Simulation summary

[PBEsol] Cr2CoGa [No. 164], compare: mixture: PBEsol equilibrium volume = 11.64 Å³/atom, E_form at the PBEsol level = -0.088 eV per atom, largest atomic magnetic moment calculated with the PBEsol functional = 2.13 μ_B
[PBEsol] HfZr2Se4 [Pnnm], compare: mixture: PBEsol equilibrium volume = 21.62 Å³/atom, E_form at the PBEsol level = -1.369 eV per atom
[PBEsol] Cr3SiP2 [No. 62], compare: mixture: PBEsol equilibrium volume = 11.96 Å³/atom, E_form at the PBEsol level = -0.510 eV per atom, largest atomic magnetic moment calculated with the PBEsol functional = 0.00 μ_B
[PBEsol] Ta2Ni3CuGa2 [No. 224], compare: mixture: PBEsol equilibrium volume = 13.05 Å³/atom, E_form at the PBEsol level = -0.285 eV per atom